At the DFT-PBE level, a sheet of PtNiS2 in R3m (1 layer) (remark: doubtful: it includes the strain energy of another functional's geometry) shows a ΔH_f of -0.2 eV atom⁻¹. According to DFT (LDA), a 2D slab of monoclinic VSnS4 in No. 12 (layer number N = 1) (remark: doubtful: it includes the strain energy of another functional's geometry) has a ΔH_f of -0.6 eV atom⁻¹. According to DFT-PBEsol, CdHfAs2O8 in I-4m2 has a ΔH_f of -1.9 eV atom⁻¹. According to DFT (LDA), a 2D slab of 2H-PbI2 (layer number N = 1) (remark: doubtful: it includes the strain energy of another functional's geometry) has a ΔH_f of -0.9 eV atom⁻¹. At the DFT-PBEsol level, SnSi3O8 in P2 shows a ΔH_f of -2.4 eV atom⁻¹. At the PBE+D3(BJ) level, trigonal Ga2SeS in No. 164 shows a ΔH_f of -0.6 eV atom⁻¹. At the DFT-r2SCAN level, IrPt3Ge2Si2 in Pm (remark: doubtful: it includes the strain energy of another functional's geometry) shows a ΔH_f of -0.6 eV atom⁻¹. At the DFT-PBEsol level, monoclinic TiMo3Ge8 in No. 6 shows a ΔH_f of -0.3 eV atom⁻¹. According to DFT-PBEsol, rhombohedral LuOF in No. 166 has a ΔH_f of -3.9 eV atom⁻¹. At the DFT-PBEsol level, tetragonal TlGaSe2 in No. 140 shows a ΔH_f of -0.5 eV atom⁻¹. According to DFT-r2SCAN, monoclinic Sb4Se3Te3 in No. 6 (remark: doubtful: it includes the strain energy of another functional's geometry) has a ΔH_f of -0.2 eV atom⁻¹. According to MACE-MPA-0 (machine-learned potential), a 2D slab of orthorhombic WMoTe4 in No. 31 (layer number N = 1) (remark: doubtful: it includes the strain energy of another functional's geometry) has a ΔH_f of -0.2 eV atom⁻¹. According to DFT-r2SCAN, monoclinic In2GaAl2P2As3 in No. 6 (remark: doubtful: it includes the strain energy of another functional's geometry) has a ΔH_f of -0.5 eV atom⁻¹. At the PET-OMat-S (machine-learned potential) level, orthorhombic CdHg2Te3 in No. 44 shows a ΔH_f of -0.3 eV atom⁻¹. According to SCAN, Al2PAs in Cm (remark: doubtful: it includes the strain energy of another functional's geometry) has a ΔH_f of -0.7 eV atom⁻¹. According to DFT-PBEsol, tetragonal LaSbTe in No. 129 has a ΔH_f of -1.3 eV atom⁻¹.